Cs2CaSe2 in Ibam by LDA → calculated Eg 1.94 eV